Computed values

With r2SCAN+rVV10, we obtain for Au5Sn2Sb2 (#12) an average QTAIM charge of Au of -0.53 e, an average QTAIM charge of Sn of 0.77 e and an average QTAIM charge of Sb of 0.56 e.

Calculations on Ca4Sb2Te (#122) with r2SCAN+rVV10 yield a ratio of bulk modulus to shear modulus of 1.59, a vl of 4.31 km/s, a shear sound velocity of 2.52 km/s, a vm of 2.80 km/s, a Debye characteristic temperature of 268 K and a κ_min of 0.54 W/m·K.

Calculations on CuMnTe2 (#115) with r2SCAN+rVV10 yield a main component Vzz of the EFG tensor at Cu of -0.24 ×10²¹ V/m², an EFG asymmetry (Cu) of 0.00, an absolute value of the nuclear quadrupole coupling constant of copper of 1.27 MHz, a highest NQR transition frequency for Cu of 0.636 MHz, a main component Vzz of the EFG tensor at Mn of -0.57 ×10²¹ V/m² and an EFG asymmetry (Mn) of 0.00.

With HSE06 hybrid DFT, we obtain for LiV2Br6 (#162) a maximum magnitude of the atomic-sphere moment μ(V) of 2.52 Bohr magnetons.

With r2SCAN meta-GGA, we obtain for Cr2VTe4 (Cm) a n(Te 5p) per atom summed over filled states of 4.5 and a normalized first moment of the occupied Te 5p projected density of states about EF of -3.11 eV.

With r2SCAN meta-GGA, we obtain for La3Pd2Sn4 (#12) a nearest-neighbour bond length d(Pd–Sn) of 2.71 angstrom, a nearest-neighbour bond length d(La–Pd) of 3.15 angstrom and a nearest-neighbour bond length d(La–Sn) of 3.32 angstrom.

With r2SCAN+U, we obtain for FeInTeO6 (P42nm) a mean atomic volume of 11.6 Å³/atom.

With r2SCAN meta-GGA, we obtain for CuSnAs2 (#122) (remark: metallic, and in good metals electrons carry most of the heat) a ratio of bulk modulus to shear modulus of 4.56, a vl of 3.90 km/s, a shear sound velocity of 1.61 km/s, a vm of 1.82 km/s, a Debye characteristic temperature of 188 K and a κ_min of 0.48 W/m·K.

Calculations on Sr2Np2O7 (#11) with r2SCAN+U yield an average QTAIM charge of Sr of 1.64 e, an average QTAIM charge of Np of 2.68 e and an average QTAIM charge of O of -1.24 e.

Calculations on AuSb2F12 (P-1) with r2SCAN+rVV10 yield an elastic tensor component C45 of -1.9 GPa, an elastic tensor component C46 of -2.9 GPa and an elastic tensor component C56 of -1.3 GPa.

With r2SCAN+rVV10, we obtain for NbSe3 (P21/m) a theoretical bandgap energy of 0.00 eV.

With r2SCAN meta-GGA, we obtain for Sc4MgIn3 (#51) a theoretical bandgap energy of 0.00 eV.